Calculated properties

At the BLYP level, a (110) film of TiFe2Rh (about 8 Å thick, with Os for the outermost Fe) shows a work function φ of 4.14 eV.
At the DFT-r2SCAN level, the neutral cadmium vacancy (VCd) (site 1 of 4) in Cd4Zn3S6Se (R3m) (42 atoms per supercell) (remark: doubtful) shows a total spin magnetic moment of the cell of 0.499 μ_B and a maximum local spin moment of 0.106 μ_B.
At the DFT-r2SCAN level, the (11-20) surface plane of Pt3Pd2Zn4 (P-3m1) (4.3 Å slab) shows a nearest-neighbor distance averaged over all atoms of 2.557 Å, a separation of the film's two opposite outermost atomic planes of 2.384 Å and a min. internuclear distance of 2.536 Å.
At the SevenNet-0 (machine-learned potential) level, the neutral zirconium vacancy (VZr) in CdZrF6 (cadmium hexafluorozirconate) (Fm-3m) (32-atom cell, μi = μi(pure element)) shows an E_form of 22.48 eV.
According to DFT-PBEsol, BeCu2I4 (I-42m) (remark: without LO-TO splitting) has an ω_max(Γ) of 433 cm^-1.
At the DFT-PBEsol level, a (100)-oriented film of RbIn4I5 (~11 Å slab cut parallel to the {310} planes of the cubic parent structure) shows an EA of 2.79 eV.
At the DFT-r2SCAN level, neutral oxygen at an interstitial site (O_{i}) in Sn4GeSi9 (Cm) (42-atom cell, μi = μi(pure element)) (remark: doubtful: a reported test of magnetic order or of stability may not show what is said of it) shows an E_form of -2.84 eV.
According to MS-PBEl, the (10-10) surface of Mg2IrAl3 (P63/mmc) (13.6 Å film) has a work function φ of 3.72 eV.
According to DFT-r2SCAN, a neutral tantalum-on-zirconium antisite (TaZr) (site 1 of 2) in a sheet of Zr2TaSnSe8 (36 atoms per supercell) has a work function φ of 5.45 eV.
At the DFT-PBEsol level, the (100) surface of TbRh2B2C (I4/mmm) (7.5 Å film) shows a surface energy per unit area of 2.15 J/m².
At the HSEsol level, the neutral sulfur vacancy (VS) in a sheet of AlSCl (36 atoms per supercell) shows a calculated maximum bandgap in the neighbourhood of the Fermi energy of 3.300 eV and a calculated gap between the highest occupied and lowest unoccupied levels of 3.300 eV.
According to N12, a neutral carbon-on-nitrogen antisite (CN) (site 2 of 3) in Hf2Zr4CN5 (Pmmm) (48-atom cell, μi = μi(pure element)) (remark: doubtful: it includes the strain energy of another functional's geometry) has an E_form of 1.31 eV.
According to DFT-r2SCAN, Pt3Sn4 (C2/m) has a mean atomic volume of 20.9 Å3/atom.
According to DFT-PBEsol, the neutral copper vacancy (VCu) in Co3CuAl2 (P4mm) (24 atoms per supercell) has a density of states N(E) averaged over approximately EF ± 0.4 eV of 0.928 states/eV per atom, a spin polarization around the Fermi energy of -22.98 %, a total spin magnetic moment of the cell of 9.22 μ_B and a maximum local spin moment of 1.389 μ_B.
According to r2SCAN+D3(BJ)-ATM, a two-dimensional (2D) nanosheet of Sn2Se3Te (Pmn2_1) (layer number N = 1) (remark: doubtful) has an ionization potential of 5.54 eV.
At the DFT-PBEsol level, neutral hydrogen at an interstitial site (H_{i}) in Ge3C2 (Imm2) (30-atom host supercell, Ge-rich regime) (remark: doubtful: it relaxed to a cell whose proportions differ from the given one's by over 8%) shows an E_form of 0.74 eV.